Simulation summary

crystal & space group & system & theory & spin-wave stiffness by the fit to orders [meV Å²] \\
\hline
orthorhombic CrMoO$_4$ & Cmmm & transition: Curie & r²SCAN+U fit to orders & 136 \\